DFT results

At the DSH level, Cs2F4Sr in #139 (under 2 GPa) shows a computed band gap of 11.40 eV.
According to optB88-vdW, LuPPt in #38 has a density of states within about 0.4 eV of the Fermi level of 0.366 states/eV per atom.
According to HSE06, Au3GeSr2 in #166 ((0001) plane strained biaxially by +1.5%) has a density of states within about 0.2 eV of the Fermi level of 0.403 states/eV per atom and a mean in-plane stress, positive in tension of 1.380 GPa.
At the r²SCAN+D4 level, Cu3O in #162 shows a density of states within about 0.2 eV of the Fermi level of 0.206 states/eV per atom.
According to r²SCAN, BaSrPt in I4mm has a formation energy of -0.62 eV per atom.
At the r²SCAN level, BaSe3Ti in #99 shows a density of 5.357 g/cm³, a mean distance to the nearest neighbour of 2.662 Å, a lattice constant a of 5.021 Å, a lattice constant c of 5.190 Å and a mean distance from the Se site to its first shell of neighbours of 2.496 Å.
According to G0W0+BSE, AgSbF6 in R-3 has a binding energy of the lowest direct exciton of 1.454 eV and a refractive index at 589 nm with excitons of 1.489.
At the rev-vdW-DF2 level, BaCd3Te4 in #123 (remark: without LO-TO splitting) shows a highest zone-center phonon frequency of 163 cm⁻¹.
According to PBEsol+DMFT, In2Ni in #225 has a largest lasting moment of a d shell in the paramagnet of 0.042 μB, a largest instantaneous moment of a d shell of 0.942 μB and a mass enhancement of the quasiparticles of 1.139.
According to PET-OMat-S (machine-learned potential), Ga3Sr in #166 has a shear modulus (Hill average) of 15.35 GPa, a Young's modulus (Hill average) of 39.48 GPa, an elastic constant C11 of 65.52 GPa, an elastic constant C12 of 35.33 GPa, an elastic constant C13 of 11.11 GPa and an elastic constant C33 of 44.88 GPa.
At the r²SCAN level, CaCd2Te5Zn2 in #44 (remark: without LO-TO splitting) shows a highest zone-center phonon frequency of 238 cm⁻¹.
According to GGA-PBEsol, Li2O3Pt in #12 (under uniaxial strain of +2.25% in the [100] direction, other dimensions fixed) (remark: without LO-TO splitting) has a highest zone-center phonon frequency of 586 cm⁻¹.
At the GGA-PBEsol level, Se5SnZn4 in #44 shows a mean electron effective mass of 0.69 electron masses.
According to r²SCAN0, As5Ga6P in #115 (in the unit cell of Al6PAs5) has a computed smallest direct gap of 2.396 eV.
At the GGA-PBEsol level, CdNbIr2 in P4/mmm shows a density of states within about 0.2 eV of the Fermi level of 0.705 states/eV per atom, a mean Fermi velocity of 5.426 10⁵ m/s, a shear modulus (Hill average) of 74.78 GPa, a Young's modulus (Hill average) of 199.7 GPa, an elastic constant C11 of 289.4 GPa and an elastic constant C12 of 128.6 GPa.
At the r²SCAN level, PtRh in Pmmn (remark: without LO-TO splitting) shows a highest zone-center phonon frequency of 214 cm⁻¹.
At the SCAN+rVV10 level, Ge3Si5Sn2 in #160 (under 4 GPa) shows a volume of 22.2 Å³ per atom.
According to WC, Ag3Cl6In2Li in #5 has a hole mass (harmonic mean over directions) of 1.205 m_e.
According to SevenNet-0 (machine-learned potential), NbIr2Cu in P4/mmm has a lowest optical phonon at the zone centre (negative if imaginary) of 55.05 cm⁻¹.
At the PET-OMat-S (machine-learned potential) level, As2BiGa4P in #82 ((110) plane strained biaxially by -0.8%) shows a volume of 24.9 Å³ per atom.
At the GGA-PBEsol level, B4PtTi3 in #47 (in the unit cell of V3PtB4) shows an electron-phonon coupling constant λ of 0.849 and an electrons' mean free path at 300 K of 5.465 nm.
According to r²SCAN, C54 Ge2Ti in #70 ((001) plane strained biaxially by +1%, remaining dimensions unchanged) has a lowest optical phonon at the zone centre (negative if imaginary) of 91.67 cm⁻¹.
At the r²SCAN level, O4SrY2 in #227 (in the unit cell of SrIn2O4) shows a mean distance to the nearest neighbour of 2.241 Å and a mean distance from the Y site to its 6 nearest neighbours of 2.230 Å.
According to PET-OMat-S (machine-learned potential), SeTe7Zn8 in #115 has a shear modulus (Hill average) of 20.55 GPa, a Young's modulus (Hill average) of 53.34 GPa, an elastic constant C11 of 77.06 GPa, an elastic constant C12 of 19.59 GPa, an elastic constant C13 of 35.48 GPa and an elastic constant C33 of 60.39 GPa.